Calculated properties

scalar-relativistic r2SCAN predicts that an isolated pair of neutral Ge and Xe atoms (lowest electronic state found, relative to the separate atoms) (remark: not checked against measurements) has an energy relative to the separated atoms at R = 1.3 Å of 62.51 eV, an energy relative to the separated atoms at R = 1.4 Å of 43.43 eV, an energy relative to the separated atoms at R = 1.5 Å of 30.19 eV, an energy relative to the separated atoms at R = 1.6 Å of 20.94 eV, an energy relative to the separated atoms at R = 1.8 Å of 9.925 eV and an energy relative to the separated atoms at R = 2 Å of 4.544 eV.
scalar-relativistic r2SCAN predicts that the isolated neutral Ir–Au diatomic system (lowest state found, E(AB) − E(A) − E(B)) (remark: not checked against measurements; lacks spin-orbit coupling, which matters here) has an energy relative to the separated atoms at R = 2 Å of 0.314 eV, an energy relative to the separated atoms at R = 2.2 Å of -1.900 eV and an energy relative to the separated atoms at R = 2.4 Å of -2.473 eV.
scalar-relativistic r2SCAN gives an isolated pair of neutral C and Ag atoms (lowest electronic state found, relative to the separate atoms) (remark: not checked against measurements) an energy relative to the separated atoms at R = 1.6 Å of -0.449 eV and an energy relative to the separated atoms at R = 1.8 Å of -1.742 eV.
scalar-relativistic PBE0 predicts that an isolated pair of neutral S and K atoms (lowest electronic state found, relative to the separate atoms) (remark: not checked against measurements) has an energy relative to the separated atoms at R = 1 Å of 83.21 eV, an energy relative to the separated atoms at R = 1.1 Å of 53.05 eV, an energy relative to the separated atoms at R = 1.2 Å of 34.36 eV, an energy relative to the separated atoms at R = 1.3 Å of 22.80 eV, an energy relative to the separated atoms at R = 1.4 Å of 15.59 eV and an energy relative to the separated atoms at R = 1.5 Å of 10.68 eV.
scalar-relativistic ωB97M-V predicts that an isolated pair of neutral Cd and La atoms (lowest electronic state found, relative to the separate atoms) (remark: not checked against measurements) has an energy relative to the separated atoms at R = 0.35 Å of 9736.7 eV, an energy relative to the separated atoms at R = 0.4 Å of 6797.2 eV, an energy relative to the separated atoms at R = 0.45 Å of 4880.2 eV, an energy relative to the separated atoms at R = 0.5 Å of 3588.5 eV, an energy relative to the separated atoms at R = 0.6 Å of 1989.1 eV and an energy relative to the separated atoms at R = 0.7 Å of 1167.0 eV.
scalar-relativistic Hartree-Fock gives the isolated neutral Ne–Re diatomic system (lowest state found, E(AB) − E(A) − E(B)) (remark: not checked against measurements; lacks spin-orbit coupling, which matters here) an energy relative to the separated atoms at R = 1.5 Å of 11.37 eV, an energy relative to the separated atoms at R = 1.6 Å of 7.753 eV, an energy relative to the separated atoms at R = 1.8 Å of 3.856 eV, an energy relative to the separated atoms at R = 2 Å of 2.110 eV, an energy relative to the separated atoms at R = 2.2 Å of 1.242 eV and an energy relative to the separated atoms at R = 2.4 Å of 0.759 eV.
scalar-relativistic r2SCAN predicts that the isolated neutral H–Cl diatomic system (lowest state found, E(AB) − E(A) − E(B)) (remark: not checked against measurements) has an energy relative to the separated atoms at R = 0.6 Å of 31.20 eV, an energy relative to the separated atoms at R = 0.7 Å of 14.95 eV, an energy relative to the separated atoms at R = 0.8 Å of 5.665 eV, an energy relative to the separated atoms at R = 0.9 Å of 0.424 eV, an energy relative to the separated atoms at R = 1 Å of -2.437 eV and an energy relative to the separated atoms at R = 1.1 Å of -3.882 eV.
scalar-relativistic Hartree-Fock gives the isolated neutral Ga–Rb diatomic system (lowest state found, E(AB) − E(A) − E(B)) (remark: not checked against measurements) an energy relative to the separated atoms at R = 2 Å of 4.916 eV, an energy relative to the separated atoms at R = 2.2 Å of 2.755 eV, an energy relative to the separated atoms at R = 2.4 Å of 1.502 eV, an energy relative to the separated atoms at R = 2.6 Å of 0.788 eV and an energy relative to the separated atoms at R = 2.8 Å of 0.409 eV.